With GGA-PBE, we obtain for an isolated sheet of MoAsF [R3m] (1 layer) (remark: doubtful) an E_vac − E_CBM of 4.56 eV.

With PET-OMat-S (machine-learned potential), we obtain for CoFeReTi [P4mm] a cell volume per atom of 13.3 Å^3/atom.

With r2SCAN+rVV10, we obtain for Ge substituting for Si in Cr3Si [Pm-3n] (1 in 8) an energy of substitution of 0.93 eV.

Calculations on AlB2P2As [P3m1] with GGA-PBE yield a single-crystal elastic constant C13 of 45.08 GPa, a single-crystal elastic constant C33 of 286.9 GPa and a single-crystal elastic constant C44 of 72.80 GPa.

Calculations on the (010) surface of monoclinic ZrO2 [P21/c] (10.4 Å film) with WC (remark: doubtful: it includes the strain energy of another functional's geometry) yield a surface energy of 2.63 J/m². In the lab, ZrO2 (monoclinic, P21/c) shows a mean surface energy of 3.4 J/m² (surface enthalpy, anhydrous surface, averaged over facets, calorimetry on nanoparticles).

With GGA-PBEsol, we obtain for the Au2O3(010) surface [Fdd2] (9.6 Å film) a mean nearest-neighbour (NN) spacing of 1.993 angstrom, a separation of the film's two opposite outermost atomic planes of 8.478 angstrom and a min. internuclear distance of 1.968 angstrom.

With SevenNet-l3i5 (machine-learned potential), we obtain for MoWSi4 [Cmmm] (remark: without LO-TO splitting) a maximum zone-center phonon frequency (no LO-TO splitting) of 477 cm^-1.

Calculations on the (11-20) surface of LiGaS2 [R3m] (5.4 Å film) with GGA-PBE yield an E_vac − E_CBM of 3.77 eV.

Calculations on Fe2PtNi [Pmmm] with GGA-PBEsol yield a lowest zone-center optical phonon frequency (negative if imaginary) of 120.8 cm^-1.

With GGA-PBEsol, we obtain for VTiSi2 [Cmmm] a lattice parameter a of 3.436 angstrom, a length of lattice vector b of 4.195 angstrom, a c-axis length of 7.424 angstrom, a mass per unit volume of 4.810 g/cm³, a mean nearest-neighbour (NN) spacing of 2.504 angstrom and a min. internuclear distance of 2.478 angstrom.

With GGA-PBEsol, we obtain for a sheet of TiGaCl6 a largest atomic spin magnetic moment of 0.708 Bohr magnetons.

With GGA-PBE, we obtain for a (110)-oriented film of BiNa (about 7 Å thick ({100} on the underlying cubic axes), with Rb for the outermost Na) a work function Φ of 2.24 eV.